Simulation summary

PBE run on MgZnSe2 (R3m), (11-20) surface, 16.6 Å film finished: calculated Eg = 1.93 eV
PBEsol run on GaAlAsSb (R3m), (11-20) surface, 6.3 Å film finished: surface energy = 0.67 J m-2
PBE run on NbVO5 (Pmn21), (100) surface, 5.6 Å film finished: IP = 7.32 eV
revTPSS run on NbMo3S8 (Pmm2), Fe substituting for Mo (site 1 of 3), 1 in 6 finished: near-Fermi-level density of states (DOS, window half-width ≈ 0.4 eV) = 0.379 states/eV per atom, spin polarisation near the Fermi level = 17.14 %, total spin magnetic moment of the cell = 1.456 μ_B, largest local magnetic moment (spin contribution) = 1.275 μ_B
r2SCAN+rVV10 run on MoCrW₂O₁₂ (#8) finished: calculated min. direct gap = 1.503 eV
PBEsol run on YVO₄ (yttrium orthovanadate) (#141), neutral missing vanadium atom (Va_V), periodic cell with 36 atoms finished: average displacement of first-nearest-neighbor atoms away from the defect site = -0.452 Å, displacement d_max of the most displaced host atom = 1.740 Å
PBEsol run on TaSbO5 (Amm2), V substituting for Sb, 1 in 4 finished: calculated widest band gap in the vicinity of the Fermi level = 1.001 eV, calculated HOMO-LUMO energy gap ΔEHL = 1.001 eV
MACE-MPA-0+D3(BJ) (machine-learned potential) run on Sn₂AuCoHf₂ (#160), neutral missing Hf atom (v_Hf) (10-fold site), 24-atom simulation cell, with respect to the elemental phases finished: defect formation energy = 3.11 eV
r2SCAN+rVV10 run on Sn2Ge2SeTe3 (Pm), In substituting for Sn (8-fold site), 1 in 8 finished: substitution energy = 0.27 eV
PET-OMat-S (machine-learned potential) run on WSiC2 (R3m) (remark: without LO-TO splitting) finished: highest-frequency Γ mode without LO–TO splitting = 759 cm⁻¹
LDA run on Ga₂SeS (#12), 2D slab, N = 2 layers finished: IP = 5.84 eV
LDA run on Ge3Si3N8 (Pm) finished: calculated Eg = 3.23 eV
PBE run on CdHgZnS3 (Cm) finished: polycrystalline transverse sound velocity = 1.955 km s⁻¹, elastic Debye temperature θD = 225.8 K
PBEsol run on Co2Cu (P2/m), (001) surface, 18.2 Å film finished: near-Fermi-level density of states (DOS, window half-width ≈ 0.2 eV) = 1.081 states/eV per atom, spin polarisation near the Fermi level = -70.00 %, largest local magnetic moment (spin contribution) = 1.734 μ_B
PBEsol run on AlIn₂ScO₆ (#146), Zn substituting for In (Zn_In) (site 2 of 2), 12.5% Zn substitution finished: a-axis lattice constant = 5.252 Å, unit-cell edge length c = 13.99 Å, avg. dopant–NN distance (6 neighbors) = 2.175 Å, volumetric strain based on volume per atom = -0.811 %
PBE run on SiO₂ (silica) (#33), (010) surface, t_film = 7.1 Å finished: surface energy = 1.89 J m-2; vs expt.: SiO2 (amorphous): mean surface energy = 0.259 J/m² (296 K, surface in air, HF solution calorimetry)
PBE run on SnSe₂ (tin diselenide), neutral Se antisite on the Sn site (Se_Sn) in a sheet, periodic cell with 36 atoms finished: thickness between the outermost atoms = 3.191 Å, average displacement of first-nearest-neighbor atoms away from the defect site = -0.040 Å, displacement d_max of the most displaced host atom = 0.042 Å
r2SCAN+rVV10 run on ZrTi2SnTe8 (P2/m), Al substituting for Sn, 1 in 4 finished: near-Fermi-level density of states (DOS, window half-width ≈ 0.4 eV) = 0.405 states/eV per atom
PBEsol run on Ta₂ScYO₈ (#3) finished: calculated Eg = 4.13 eV
PBE0@PBE run on Cd₂STe (#160), (11-20) surface, t_film = 4.4 Å finished: E_vac − E_CBM = 3.11 eV
LDA run on In2Al3P2As3 (R3m), (11-20) surface, 4.0 Å film finished: surface energy = 0.68 J m-2
PBEsol run on AlGaIn₃Sb₅ (#160) finished: a-axis lattice constant = 4.504 Å, unit-cell edge length c = 55.16 Å
PBEsol run on alpha-vanadium(V) oxide, (010) surface, t_film = 17.3 Å finished: surface energy = 0.70 J m-2
r2SCAN+rVV10 run on MoTaSe₄ (#187), As substituting for Se (As_Se) (next to 3 Mo), 1 of 16 replaced (remark: doubtful) finished: near-Fermi-level density of states (DOS, window half-width ≈ 0.4 eV) = 0.475 states/eV per atom